First-principles data

## CoPt₈ in I4/mmm
PBEsol+DMFT results
highest long-lived on-site d-electron moment in the paramagnetic (PM) phase: 1.807 μB
largest instantaneous d-shell moment m_inst: 2.013 μB

## V6WO12 in R-3, on the lattice of In6WO12
PBEsol+DMFT results
highest long-lived on-site d-electron moment in the paramagnetic (PM) phase: 1.985 μB
largest instantaneous d-shell moment m_inst: 2.158 μB

## Ta₂NbCN₂ in Pm
PBEsol+DMFT results
highest long-lived on-site d-electron moment in the paramagnetic (PM) phase: 0.058 μB
largest instantaneous d-shell moment m_inst: 1.606 μB
quasiparticle mass renormalization: 1.020

## full-Heusler MnCo₂Sn, under +3.38% shear between [110] and [001]
PBEsol+DMFT results
highest long-lived on-site d-electron moment in the paramagnetic (PM) phase: 3.556 μB
largest instantaneous d-shell moment m_inst: 3.705 μB

## InAuNiSn in P3m1, (112̄0)-plane biaxial strain: -0.75%
PBEsol+DMFT results
highest long-lived on-site d-electron moment in the paramagnetic (PM) phase: 0.055 μB
largest instantaneous d-shell moment m_inst: 0.959 μB
quasiparticle mass renormalization: 1.125

## Ni2Ir in P-6m2
PBEsol+DMFT results
highest long-lived on-site d-electron moment in the paramagnetic (PM) phase: 0.335 μB
largest instantaneous d-shell moment m_inst: 1.051 μB
quasiparticle mass renormalization: 1.761

## manganese aluminum in Pm3̄m, (110)-plane biaxial strain: -1.6%
PBEsol+DMFT results
highest long-lived on-site d-electron moment in the paramagnetic (PM) phase: 2.360 μB
largest instantaneous d-shell moment m_inst: 2.828 μB

## VMoN in Imma
PBEsol+DMFT results
highest long-lived on-site d-electron moment in the paramagnetic (PM) phase: 0.212 μB
largest instantaneous d-shell moment m_inst: 1.798 μB
quasiparticle mass renormalization: 1.262

## manganese metal in Fm3̄m
PBEsol+DMFT results
highest long-lived on-site d-electron moment in the paramagnetic (PM) phase: 0.591 μB
largest instantaneous d-shell moment m_inst: 2.115 μB
quasiparticle mass renormalization: 1.774

## CoCuCrS4 in P222
PBEsol+DMFT results
highest long-lived on-site d-electron moment in the paramagnetic (PM) phase: 1.363 μB
largest instantaneous d-shell moment m_inst: 1.891 μB

## Ba₂MnH₇ in Cm
PBEsol+DMFT results
highest long-lived on-site d-electron moment in the paramagnetic (PM) phase: 0.055 μB
largest instantaneous d-shell moment m_inst: 1.483 μB

## TiTaSi₂ in P2/m
PBEsol+DMFT results
highest long-lived on-site d-electron moment in the paramagnetic (PM) phase: 0.168 μB
largest instantaneous d-shell moment m_inst: 1.615 μB
quasiparticle mass renormalization: 1.081